First-principles data

HSE06 on r2SCAN+rVV10 geometries run on tetragonal (P42/nmc) Hf₀.₅Zr₀.₅O₂ co-doped with La on 6.25% and Ti on 3.12% of the cation sites, with compensating vacancies on 1.56% of the O sites, cell and ions relaxed to zero stress, single Zr₁₅Hf₁₄La₂TiO₆₃ SQS cell (remark: the same calculation in r2SCAN+rVV10 missed its lab check) finished: energy above the polar orthorhombic phase (Pca2_1) = 1.7 meV per formula unit
LDA run on antipolar orthorhombic Hf₀.₅Zr₀.₅O₂ (space group Pbca) in which lanthanum and gallium substitute for 3.12% and 3.12% of the cations, respectively, and 1.56% of the oxygen sites are left empty to compensate, cell and ions relaxed to zero stress, single Hf₁₅Zr₁₅LaGaO₆₃ SQS cell (remark: not checked against measurements) finished: energy above the polar orthorhombic phase (Pca2_1) = -18.0 meV per formula unit
LDA run on tetragonal (P42/nmc) ZrO₂ doped with Mo on 6.25% of the cation sites and charge-compensating vacancies on 3.12% of the cation sites, cell and ions relaxed to zero stress, single Zr₂₉Mo₂O₆₄ SQS cell (remark: the same calculation in r2SCAN+rVV10 missed its lab check) finished: energy above the polar orthorhombic phase (Pca2_1) = -6.2 meV per formula unit
HSE06 on r2SCAN+rVV10 geometries run on tetragonal (P42/nmc) HfO₂ with Ce on 6.25% of the cation sites, the dopants occupying adjacent cation planes in turn, normal to the b axis of the polar phase, fully relaxed Hf₃₀Ce₂O₆₄ supercell (remark: the same calculation in r2SCAN+rVV10 missed its lab check) finished: energy above the polar orthorhombic phase (Pca2_1) = 65.6 meV per formula unit
LDA run on P21/c monoclinic phase of HfO₂ with Pb dopants at 6.25% of cation sites and charge-neutralizing O vacancies at 3.12% of sites, cell and ions relaxed to zero stress, single Hf₃₀Pb₂O₆₂ SQS cell (remark: not checked against measurements) finished: energy above the polar orthorhombic phase (Pca2_1) = -13.9 meV per formula unit
HSE06 on r2SCAN+rVV10 geometries run on m-phase ZrO₂ (P21/c) containing yttrium at 12.5% and tantalum at 12.5% of all cations, cell and ions relaxed to zero stress, single Zr₂₄Y₄Ta₄O₆₄ SQS cell (remark: not checked against measurements) finished: energy above the polar orthorhombic phase (Pca2_1) = -42.6 meV per formula unit
r2SCAN+rVV10 run on monoclinic (P21/c) ZrO₂ supercell with 6.25 La atoms per 100 cation sites and 1.56 compensating vacancies per 100 O sites, with the dopants filling consecutive cation planes stacked along [001] of the polar phase, fully relaxed Zr₃₀La₂O₆₃ supercell (remark: not checked against measurements) finished: energy above the polar orthorhombic phase (Pca2_1) = -6.0 meV per formula unit
r2SCAN+rVV10 run on tetragonal (P42/nmc) Hf₀.₅Zr₀.₅O₂ co-doped with Y on 3.12% and Ga on 3.12% of the cation sites, with compensating vacancies on 1.56% of the O sites, cell and ions relaxed to zero stress, single Hf₁₅Zr₁₅YGaO₆₃ SQS cell (remark: this method missed its lab check) finished: energy above the polar orthorhombic phase (Pca2_1) = 13.6 meV per formula unit
r²SCAN run on tetragonal (P42/nmc) ZrO2 with Y on 6.25% of the cation sites, compensating vacancies on 1.56% of the O sites and uncompensated vacancies on 3.12% of the O sites, stress-free, one quasi-random Zr30Y2O61 cell (remark: the same calculation in r2SCAN+rVV10 missed its lab check) finished: energy above the polar orthorhombic phase (Pca2_1) = -8.8 meV per formula unit
r²SCAN run on non-polar orthorhombic (Pbcn) HfO2 with Zr on 75% of the cation sites, with the dopants filling adjacent cation planes in turn, normal to the polar phase's a axis, fully relaxed Zr₂₄Hf₈O₆₄ supercell (remark: not checked against measurements) finished: energy above the polar orthorhombic phase (Pca2_1) = 59.9 meV per formula unit
r2SCAN+rVV10 run on P42/nmc-phase HfO₂ whose cation sites are 12.5% Yb and whose O sites are 3.12% vacant, the vacancies compensating the dopant, cell and ions relaxed to zero stress, single Hf₂₈Yb₄O₆₂ SQS cell (remark: this method missed its lab check; the tetragonal cell is distorted, and is tetragonal only on average) finished: energy above the polar orthorhombic phase (Pca2_1) = -10.2 meV per formula unit
LDA run on m-phase ZrO₂ (P21/c) containing lutetium at 12.5% and niobium at 12.5% of all cations, cell and ions relaxed to zero stress, single Zr₂₄Lu₄Nb₄O₆₄ SQS cell (remark: not checked against measurements) finished: energy above the polar orthorhombic phase (Pca2_1) = -30.0 meV per formula unit
LDA run on m-Hf₀.₅Zr₀.₅O₂ (space group P21/c) with substitutional Al at 12.5% of cation sites and F at 6.25% of anion sites, cell and ions relaxed to zero stress, single Hf₁₄Zr₁₄Al₄O₆₀F₄ SQS cell (remark: not checked against measurements; a more distorted form of the stress-free polar phase is lower) finished: energy above the polar orthorhombic phase (Pca2_1) = -47.1 meV per formula unit
LDA run on P21/c monoclinic phase of Hf₀.₅Zr₀.₅O₂ with Yb dopants at 12.5% of cation sites and charge-neutralizing O vacancies at 3.12% of sites, cell and ions relaxed to zero stress, single Hf₁₄Zr₁₄Yb₄O₆₂ SQS cell (remark: not checked against measurements) finished: energy above the polar orthorhombic phase (Pca2_1) = -19.9 meV per formula unit
HSE06 on r2SCAN+rVV10 geometries run on tetragonal (P42/nmc) HfO2 with Sc on 6.25% of the cation sites and compensating vacancies on 1.56% of the O sites, stress-free, one quasi-random Hf30Sc2O63 cell (remark: the same calculation in r2SCAN+rVV10 missed its lab check) finished: energy above the polar orthorhombic phase (Pca2_1) = 55.4 meV per formula unit
LDA run on tetragonal (P42/nmc) ZrO₂ with Si on 6.25% of the cation sites, the dopants occupying adjacent cation planes in turn, normal to the b axis of the polar phase, fully relaxed Zr₃₀Si₂O₆₄ supercell (remark: the same calculation in r2SCAN+rVV10 missed its lab check) finished: energy above the polar orthorhombic phase (Pca2_1) = -101.1 meV per formula unit
HSE06 on r2SCAN+rVV10 geometries run on silicon-doped ZrO₂, antipolar orthorhombic phase (Pbca), dopant concentration 3.12% of cation sites, cell and ions relaxed to zero stress, single Zr₃₁SiO₆₄ SQS cell (remark: not checked against measurements) finished: energy above the polar orthorhombic phase (Pca2_1) = 8.9 meV per formula unit
r2SCAN+rVV10 run on monoclinic (P21/c) Hf0.5Zr0.5O2 with Gd on 6.25% of the cation sites and Ta on 6.25% of the cation sites, stress-free, one quasi-random Hf14Zr14Gd2Ta2O64 cell (remark: not checked against measurements) finished: energy above the polar orthorhombic phase (Pca2_1) = -29.7 meV per formula unit
r²SCAN run on P21/c monoclinic phase of HfO₂ with Ba dopants at 9.38% of cation sites and charge-neutralizing O vacancies at 4.69% of sites, cell and ions relaxed to zero stress, single Hf₂₉Ba₃O₆₁ SQS cell (remark: not checked against measurements; a more distorted form of the stress-free polar phase is lower) finished: energy above the polar orthorhombic phase (Pca2_1) = -60.8 meV per formula unit
r²SCAN run on cation–anion co-doped tetragonal ZrO₂ (P42/nmc) with La on 3.12% of cation sites and F on 1.56% of anion sites, cell and ions relaxed to zero stress, single Zr₃₁LaO₆₃F SQS cell (remark: the same calculation in r2SCAN+rVV10 missed its lab check) finished: energy above the polar orthorhombic phase (Pca2_1) = 30.1 meV per formula unit
r2SCAN+rVV10 run on Sn-doped orthorhombic Pbcn HfO₂ with 6.25% of cation sites doped, cell and ions relaxed to zero stress, single Hf₃₀Sn₂O₆₄ SQS cell (remark: not checked against measurements) finished: energy above the polar orthorhombic phase (Pca2_1) = 41.8 meV per formula unit
LDA run on monoclinic (P21/c) ZrO2 with Gd on 6.25% of the cation sites, Ti on 3.12% of the cation sites and compensating vacancies on 1.56% of the O sites, stress-free, one quasi-random Zr29Gd2TiO63 cell (remark: not checked against measurements) finished: energy above the polar orthorhombic phase (Pca2_1) = -32.9 meV per formula unit
LDA run on monoclinic (P21/c) ZrO2 with Y on 6.25% of the cation sites, Sc on 6.25% of the cation sites and compensating vacancies on 3.12% of the O sites, stress-free, one quasi-random Zr28Y2Sc2O62 cell (remark: not checked against measurements; a more distorted form of the stress-free polar phase is lower) finished: energy above the polar orthorhombic phase (Pca2_1) = -28.5 meV per formula unit
r²SCAN run on (Lu, Nb)-codoped t-ZrO₂ (P42/nmc) with dopants on 3.12% and 3.12% of cation sites, respectively, cell and ions relaxed to zero stress, single Zr₃₀LuNbO₆₄ SQS cell (remark: the same calculation in r2SCAN+rVV10 missed its lab check) finished: energy above the polar orthorhombic phase (Pca2_1) = 25.8 meV per formula unit
r2SCAN+rVV10 run on antipolar orthorhombic (Pbca) ZrO2 with La on 3.12% of the cation sites and Ta on 3.12% of the cation sites, stress-free, one quasi-random Zr30LaTaO64 cell (remark: not checked against measurements) finished: energy above the polar orthorhombic phase (Pca2_1) = -14.8 meV per formula unit
r2SCAN+rVV10 run on tetragonal (P42/nmc) Hf0.5Zr0.5O2 with Y on 3.12% of the cation sites and Ta on 3.12% of the cation sites, stress-free, one quasi-random Hf15Zr15YTaO64 cell (remark: this method missed its lab check) finished: energy above the polar orthorhombic phase (Pca2_1) = 48.4 meV per formula unit
HSE06 on r2SCAN+rVV10 geometries run on cerium-doped Hf₀.₅Zr₀.₅O₂, antipolar orthorhombic phase (Pbca), dopant concentration 18.8% of cation sites, cell and ions relaxed to zero stress, single Hf₁₃Zr₁₃Ce₆O₆₄ SQS cell (remark: not checked against measurements) finished: energy above the polar orthorhombic phase (Pca2_1) = 2.4 meV per formula unit
r²SCAN run on tetragonal (P42/nmc) HfO2 with Ce on 25% of the cation sites, stress-free, one quasi-random Hf24Ce8O64 cell (remark: the same calculation in r2SCAN+rVV10 missed its lab check; the tetragonal cell is distorted, and is tetragonal only on average) finished: energy above the polar orthorhombic phase (Pca2_1) = 15.1 meV per formula unit
LDA run on antipolar Pbca polymorph of ZrO₂ containing 12.5% tantalum in its cation sublattice and 6.25% nitrogen in its anion sublattice, cell and ions relaxed to zero stress, single Zr₂₈Ta₄O₆₀N₄ SQS cell (remark: not checked against measurements) finished: energy above the polar orthorhombic phase (Pca2_1) = -7.6 meV per formula unit
r2SCAN+rVV10 run on monoclinic (P21/c) Hf0.5Zr0.5O2 with Co on 3.12% of the cation sites and compensating vacancies on 1.56% of the O sites, stress-free, one quasi-random Zr16Hf15CoO63 cell (remark: not checked against measurements) finished: energy above the polar orthorhombic phase (Pca2_1) = -39.3 meV per formula unit
HSE06 on r2SCAN+rVV10 geometries run on P21/c monoclinic phase of Hf₀.₅Zr₀.₅O₂ with Bi dopants at 12.5% of cation sites and charge-neutralizing O vacancies at 3.12% of sites, cell and ions relaxed to zero stress, single Hf₁₄Zr₁₄Bi₄O₆₂ SQS cell (remark: not checked against measurements) finished: energy above the polar orthorhombic phase (Pca2_1) = -39.5 meV per formula unit
LDA run on antipolar Pbca-HfO₂ with 12.5% of the host cations replaced by iron and 3.12% of the oxygen sites left vacant to compensate, cell and ions relaxed to zero stress, single Hf₂₈Fe₄O₆₂ SQS cell (remark: not checked against measurements; an electronic state is unsure) finished: energy above the polar orthorhombic phase (Pca2_1) = -9.2 meV per formula unit